Simulation summary

Sn3W2O9 in P213, (100) surface plane / DFT-r2SCAN / VBM depth below vacuum 6.00 eV
monoclinic CaGa2O4, (100) surface plane / DFT-r2SCAN / VBM depth below vacuum 6.05 eV